First-principles data

* amorphous InGaZnO4, O atom (bonded to 1 In, 1 Ga and 2 Zn; 3.82 Å from the defect) at interstitial H (charge -1; as a hydroxyl; nearest metals In at 2.4 Å, Zn at 2.5 Å, Ga at 2.6 Å, Zn at 2.9 Å and In at 3.0 Å): DFT (r2SCAN) (remark: not checked against measurements; a learned potential made the glass; the structure isn't a minimum in HSE06; it may ionize in a larger cell; metals trap two of the electrons, and in HSE06 such forms are almost never as stable as charge +1; without the cell's charged background, about 0.2 eV higher per unit of positive charge; with the core hole its sign may differ) initial-state O 1s binding-energy shift (relative to its element's mean in the defect-free film) 0.87 eV, initial-state O 1s binding-energy shift (relative to the same atom without the defect) 0.51 eV